First-principles data

Compound; Case; Method; Remark; Result
single N-for-O substitution in an amorphous oxide with cation composition In:Ga:Zn = 2:3:1; O position, pre-defect bond distances (Å): 1.91 (Ga), 1.95 (Zn), 1.98 (Zn), 2.20 (In), EC − EF = 0, ref. ½N2 and ½O2; r2SCAN meta-GGA; "a learned potential made the glass; not checked against measurements, and a related check on crystals missed; one site in one model"; charged-state formation energy (q = -1) 3.61 eV
O interstitial in amorphous In-Ga-Zn-O (In:Ga:Zn = 2:1:1); at a site where it rests at charge 0 as a peroxide ion, with O bonded to In at 2.25 Å, In at 2.27 Å, In at 2.28 Å, and O bonded to In at 2.15 Å, In at 2.59 Å, Fermi level at the conduction band minimum, against ½O2; r2SCAN meta-GGA; "a learned potential made the glass; not checked against measurements, and a related check on crystals missed; a single hole may be bound too weakly; one site in one model; a lower form of another sort isn't counted"; charged-state formation energy (q = -1) -0.11 eV
CH2 on N/Ti-terminated TiN(100); -; RPBE//rev-vdW-DF2; the same calculation in rev-vdW-DF2 missed its lab check; formation energy with CH4(g) and H2(g) as reference states 2.42 eV
Cl interstitial in amorphous Ga2O3; at a site where it rests at charge -1 as a chloride ion, with Cl bonded to Ga at 2.20 Å, Fermi level at the conduction band minimum, against ½Cl2; HISS; "a learned potential made the glass; not checked against measurements; one site in one model"; charged-state formation energy (q = -1) -2.08 eV
interstitial O near the interface of HfO2/SiO2 on Si(110); 0.7 Å into the amorphous SiO2 from interface 3, the second interface of SiO2 with HfO2, bonded to 1 Hf + 1 O at charge 0, bonded to 3 Hf at charge -2, Fermi level at the VBM of Si, against O2 molecules; HISS; "one site in one model; the defect moves or rebonds away from this site; its depth differs with its charge; not checked against measurements"; ΔHf (q = -2) -0.47 eV
cyclo[CH2CHCHCHCHCH]* on Mo(111); -; RPBE//rev-vdW-DF2; the same calculation in rev-vdW-DF2 missed its lab check; formation energy with CH4(g) and H2(g) as reference states 6.60 eV
CH3NC(CH2)NCH3 adsorbed on Si-terminated CoSi2(111); -; optB88-vdW//rev-vdW-DF2; the same calculation in rev-vdW-DF2 missed its lab check; formation energy taking CH4(g), NH3(g) and H2(g) as reference states 3.50 eV
nitrogen incorporated in place of oxygen in an amorphous In-Zn-O network (In-to-Zn ratio of 5 to 1); site: O, original coordination: 3 In (2.09, 2.14, 2.19 Å), Fermi level: CBM, reference states: ½N2 and ½O2; HISS; "a learned potential made the glass; not checked against measurements, and a related check on crystals missed; one site in one model"; "charged-state formation energy (q = +1) 4.90 eV; charged-state formation energy (q = -1) 4.71 eV"
ring-C6 adsorbed on Si-terminated tetragonal MoSi2(112); ring-C6: a ring of bare carbon atoms; optB88-vdW//rev-vdW-DF2; "the same calculation in rev-vdW-DF2 missed its lab check; a pose that displaces a surface atom is lower"; formation energy with CH4(g) and H2(g) as reference states 11.93 eV
Si2 on Ni/Si-terminated NiSi(111); -; RPBE//rev-vdW-DF2; "the same calculation in rev-vdW-DF2 missed its lab check; an adsorbate's atoms are at most weakly bonded to each other"; formation energy with SiH4(g) and H2(g) as reference states -0.44 eV
HCO adsorbed on Rh(111) with a precoverage of 4.0 CHC nm⁻²; A = 1.01 nm²; rev-vdW-DF2; "this method missed its lab check on clean surfaces; the surface itself rearranges; the layer rearranges into a lower form than its reference"; formation energy taking CH4(g), H2O(g) and H2(g) as reference states 1.31 eV
interstitially incorporated N2 molecule in amorphous indium-gallium oxide (In:Ga molar ratio of 2:1); site beside a cavity, molecular N2 when q = 0, no metal–N bond at either end, n-type limit with EF at the CBM, vs. N2 gas; r2SCAN meta-GGA; "a learned potential made the glass; not checked against measurements; without dispersion; one site in one model"; charged-state formation energy (q = 0) 2.11 eV
F interstitial defect in a low-density amorphous InGaZnO4 network (5.24 g cm⁻³); site of a threefold-coordinated fluoride anion at charge -1, F bound to Ga at 1.96 Å and In at 2.38 and 2.54 Å, EF at the bottom of the conduction band, with respect to ½F2; DD-PBE0; "a learned potential made the glass; not checked against measurements; one site in one model"; charged-state formation energy (q = -1) -3.75 eV
SiFCH3 adsorbed on Si-terminated TaSi2(10-12); -; rev-vdW-DF2; this method missed its lab check; reaction energy of formation from gaseous CH4, SiH4, HF and H2 -1.44 eV
N on O's site in amorphous In-Ga-Zn oxide (In:Ga:Zn = 1:1:2); at an O site originally bonded to Ga at 1.80 Å, Ga at 1.88 Å, Zn at 1.96 Å, Fermi level at the conduction band minimum, against ½N2 and ½O2; HISS; "a learned potential made the glass; not checked against measurements, and a related check on crystals missed; one site in one model"; "charged-state formation energy (q = +1) 6.61 eV; charged-state formation energy (q = -1) 3.23 eV"
nitrogen incorporated in place of oxygen in an amorphous In-Zn-O network (In-to-Zn ratio of 2 to 1); at an O site originally bonded to Zn at 1.87 Å, In at 2.04 Å, Zn at 2.05 Å, Fermi level at the conduction band minimum, against ½N2 and ½O2; DD-PBE0; "a learned potential made the glass; not checked against measurements, and a related check on crystals missed; one site in one model"; "charged-state formation energy (q = +1) 5.02 eV; charged-state formation energy (q = -1) 4.12 eV"